First-principles data

r2SCAN+rVV10 run on bare monoclinic HfO2(-111), etch step *HfF + HF(g) → *HfF-F + H (on 1 O), where F is shared with Hf (HF splitting its H-F bond; once the site has reacted with 1 HF), 1.31 nm² cell (remark: not checked against measurements; a higher saddle may lie on the way; the saddle covers only a later part of the step) finished: activation barrier (from the start of the path) = 0.08 eV, transition-state energy (relative to the separated reactants) = -1.48 eV
HSE06-D3(BJ)//r2SCAN+rVV10 run on α-quartz SiO2(10-10) with 7.6 vicinal silanols per nm², etch step (*O)Si(OH)3 + H2O(g) + H2O(g) → *OH + H2O(g) + Si(OH)4(g) (H2O breaking the last Si-O back bond, with a second H2O as the proton's relay; once the site has reacted with 2 H2O), 1.31 nm² cell (remark: r2SCAN+rVV10 missed its lab check on barriers; a higher saddle may lie on the way; other bonds change too) finished: activation barrier (from the adsorbed state) = 1.64 eV, transition-state energy (relative to the separated reactants) = 0.32 eV, reverse barrier (from the adsorbed products) = 1.14 eV
RPBE//r2SCAN+rVV10 run on Ge(111), with one H on each top Ge atom, etch step (*Ge)GeH(OH)2 + H2O(g) → *GeH + GeH(OH)3(g) (H2O breaking the last Ge-Ge back bond), 1.25 nm² cell (remark: r2SCAN+rVV10 missed its lab check on barriers) finished: activation barrier (from the adsorbed state) = 1.54 eV, transition-state energy (relative to the separated reactants) = 1.39 eV, reverse barrier (from the adsorbed products) = 1.22 eV
RPBE//r2SCAN+rVV10 run on clean InP(110) surface, reaction GaCl3(g) → GaCl2* + Cl* (dissociative adsorption; GaCl2 goes to the P atom and Cl to the In atom) at two bonded surface atoms (bare In and bare P), 1.47 nm² simulation cell (remark: r2SCAN+rVV10 missed its lab check on barriers) finished: activation barrier (from the adsorbed state) = 0.65 eV, transition-state energy (relative to the separated reactants) = -0.63 eV, reverse barrier = 0.01 eV
r2SCAN+rVV10 run on uncovered Pt(111) surface, reaction AlMe2* → AlMe* + Me* (further dissociation; following AlMe3 → AlMe2* + Me*; the grafted Al is bonded to three Pt of the surface), 1.07 nm² simulation cell (remark: not checked against measurements; a ligand had already left the adsorbed group, unlike in the equation; its electronic state is in doubt; the starting fragment isn't quite the equation's; the starting surface has a lower form) finished: activation barrier (from the start of the path) = 1.42 eV, reverse barrier = 0.50 eV
r2SCAN+rVV10 run on Si(100)-(2×1):Cl with one Cl per dimer atom, etch step Cl2(g) → Cl (held as an anion, near the surface but with no covalent bond to it) + Cl (on the site's own Si and its neighbour Ge), with the surface's Si-Ge parted (the first reaction of Cl2 near the Si-Ge back bond of (*Ge)2(*GeCl)SiCl; Ge in place of three of the site's Si neighbours), lateral cell size: 1.18 nm² (remark: this method missed its lab check on barriers; another bond may react more easily) finished: activation barrier (from the adsorbed state) = 0.60 eV, transition-state energy (relative to the separated reactants) = 0.39 eV, reverse barrier = 0.56 eV, overall barrier (largest rise from any state to a later one) = 0.60 eV
RPBE//r2SCAN+rVV10 run on TiN(111), with a full layer of NH in the places of the next N, reaction N-H* + AlCl3 → N-AlCl2* + HCl (first ligand exchange), 0.93 nm² simulation cell (remark: r2SCAN+rVV10 missed its lab check on barriers) finished: activation barrier (from the adsorbed state) = 0.98 eV, transition-state energy (relative to the separated reactants) = 0.19 eV, reverse barrier (from the adsorbed products) = 0.42 eV, overall barrier (largest rise from any state to a later one, desorption included) = 0.98 eV
rev-vdW-DF2//r2SCAN+rVV10 run on hydroxylated wurtzite ZnO(0001), with 5.6 bridging OH per nm², reaction OH* + MeOH → OMe* + H2O (surface group's replacement), 1.08 nm² cell (remark: not checked against measurements; a barrierless path may exist; the polar slab has an unscreened field; the product isn't quite the equation's; the saddle may be that of another motion) finished: activation barrier (from the adsorbed state) = 0.03 eV, transition-state energy (relative to the separated reactants) = -0.86 eV, reverse barrier (from the adsorbed products) = 0.31 eV, overall barrier (largest rise from any state to a later one, desorption included) = 1.24 eV